Compound	Space group	System	Method	Thin-film refractive index (n) at λ = 193 nm	Imaginary refractive index k of the film at 193 nm
CsGdCdSe3	Cmcm	gap: own, wavelength: 193, period: 100, width: 30, height: 150	r2SCAN, with independent particles	1.94	1.58
Ni3Fe2(HPO3)4(SeO3)2·2H2O	P-1	gap: HSE06, wavelength: 193, period: 100, width: 30, height: 150	r2SCAN+U with the gap of HSE06, with independent particles	2.04	0.35
rhodarsenide (AsRh2)	-	gap: HSE06, wavelength: 193, period: 100, width: 30, height: 150	PBEsol, with independent particles	2.15	2.01
C2CaNiO6	R-3	gap: G0W0, wavelength: 193, period: 100, width: 30, height: 150	r2SCAN+U with the gap of VASP's G0W0 from r2SCAN, with independent particles	1.93	0.21
stoiberite (Cu5O10V2)	-	gap: own, wavelength: 193, period: 100, width: 30, height: 150	r2SCAN+U, with independent particles	1.55	1.13
La3OTi	Pm-3m	gap: HSE06, wavelength: 193, period: 100, width: 30, height: 150	PBEsol, with independent particles	1.08	1.29
Au4MgPd7	P-1	gap: HSE06, wavelength: 193, period: 100, width: 30, height: 150	PBEsol, with independent particles	1.40	1.37
O6Sc3V	Ia-3	gap: HSE06, wavelength: 193, period: 100, width: 30, height: 150	r2SCAN+U with the gap of HSE06, with independent particles	2.63	0.23
AsIn	-	gap: own, wavelength: 193, period: 100, width: 30, height: 150	r2SCAN+rVV10, with independent particles	1.21	2.46
chalcopyrite MgSiP2	I-42d	gap: G0W0, wavelength: 193, period: 100, width: 30, height: 150	r2SCAN with the gap of G0W0 from r2SCAN, with independent particles	2.39	2.64